compound & case & method & remark & initial-state energy relative to the isolated neutral site and gas-phase HCl [eV] & TS energy referenced to the separated reactants, neutral site and gas-phase HCl [eV] & final-state energy, EFS, with the bare neutral site and HCl in the gas phase as the energy zero [eV] \\
\hline
host Zn-O bond close to the interface of an amorphous SiO2 film on amorphous InGaZnO4 & 0.6 Å into the amorphous SiO2 from interface 1, total charge 0, reaction: Zn-O + HCl → Zn-Cl + H-O & HSE06 & one path at one site in one model; not checked against measurements & 0.14 & 2.70 & 2.36 \\